Crystal & Space group & Case & Theory & Remark & Result \\
\hline
2H-WSe2 & No. 194 & Mo_W–H_i center, 2H polytype, at the measured lattice, charge +1, atom: Mo with 6 Se at 2.52 to 2.53 Å, part of the defect & r2SCAN ΔSCF & such values missed their lab check, which had only other elements & ΔEB(Mo 3d) relative to Mo_W (q = 0) 0.35 eV; initial-state Mo 3d binding-energy shift with respect to the Mo_W defect with charge 0 0.35 eV; Mo 3d XPS shift due to final-state effects (referenced to molybdenum substituting for tungsten in the 0 charge state) 0.00 eV \\
amorphous SiO2 on single-layer MoS2 & - & Mo atom (bonded to 5 S at 2.36 to 2.37 Å; 2.4 Å from the defect's centre; 2.9 Å into the monolayer MoS2 from the other interface) at an S vacancy (charge +1; spin moment 1 μB; 1.5 Å into the monolayer MoS2 from the interface) in a stack & PBEsol ΔSCF on HSE06+D3(BJ) geometries & atoms' shifts narrowly missed their lab check; one small model of the interface; the mean of any spin-split line; includes a wider rearrangement of the stack; atoms move off their sites; includes a move of the unpaired electrons, which photoemission may not show & Mo 3d CLS referenced to the mean line inside the monolayer MoS2 without the defect 0.17 eV \\